- Li$_{2}$TcF$_{6}$ (#136): r2SCAN+rVV10 (remark: the magnetic order is undecided) largest site-resolved magnetic moment 1.73 Bohr magnetons, μ_0M_s 0.00 T, energy change from FM to the most stable non-FM ordering 0.0 meV per magnetic atom
- In$_{3}$SeS$_{3}$ (#217): r²SCAN mass density 5.30 g/cc, formation energy with respect to competing phases 72 meV per atom, atomization energy per atom 3.32 eV/atom, Fermi-level density of states 0.27 per eV per atom
- Nb$_{3}$Te$_{2}$ (#139): rev-vdW-DF2 net magnetization 0.00 Bohr magnetons per atom
- Bi$_{2}$In$_{3}$S$_{7}$ (#12): r2SCAN+rVV10 E$_{f}$ -0.58 eV/atom